| crystal | space group | functional | remark | result |
|---|---|---|---|---|
| AuZnAl | Fddd | DFT (r2SCAN) | metallic, and in good metals electrons carry most of the heat | B/G 5.95; longitudinal wave velocity 3.81 km/s; transverse speed of sound 1.41 km/s; average acoustic velocity 1.60 km/s; θ_D 182 K; amorphous limit of the lattice thermal conductivity 0.54 W/(m·K) |
| Ca8Ag2Si | Cm | DFT (r2SCAN) | - | d_NN(Ca–Ag) 2.99 Å; d_NN(Ca–Si) 3.05 Å |
| AsGaPd3 | Pmc2_1 | DFT (r2SCAN) | - | absolute value of the nuclear quadrupole coupling constant of arsenic 70.8 MHz; highest zero-field quadrupole resonance frequency of the As nuclei 39.8 MHz |
| AlCoZr | P-62m | DFT (r2SCAN) | - | reflectance at 450 nm 54 %; reflectance at 550 nm 59 %; reflectance at 633 nm 59 %; reflectance at 650 nm 59 % |
| BaO6SnSrZr | F-43m | DFT (r2SCAN) | - | first-order pressure coefficient of the electronic gap 72.4 meV/GPa; calculated change in band gap per unit volumetric strain -11.9 eV; hydrostatic bulk modulus 165 GPa |
| Ga3Ni12Ta | P4/mmm | DFT (r2SCAN) | - | magnetic moment per atom 0.12 Bohr magnetons per atom |
| Ag2Au7Cu2 | Imm2 | DFT (r2SCAN) | - | formation enthalpy 0.02 eV atom⁻¹ |
| leiteite (As2O4Zn) | - | r2SCAN+rVV10 | - | avg. Bader vol. (Zn) 10.9 Å³; avg. Bader vol. (As) 16.0 Å³; avg. Bader vol. (O) 14.0 Å³ |